Simulation summary

Formula, System, Method, Remark, Minimum bond distance r_min(Hf–Cl) [Å], Longest Hf–Cl bond [Å], Closest Hf–O contact distance to the surface [Å], d_max(Hf–O_surf) [Å], Height z (z = 0 at the top heavy atom of the adsorbate-free surface) [Å]
hydroxylated h-La2O3(0001) with 10.0 OH nm⁻², "Hf atom (bonded to 4 Cl, and to 2 O of the surface) of intact adsorbed HfCl4, adsorbed at an areal density of 0.83/nm²", r2SCAN+rVV10, "one of several forms of this termination; the surface is metastable, as it has a lower form; a bond of the surface opens", 2.43, 2.56, 1.97, 2.15, 1.1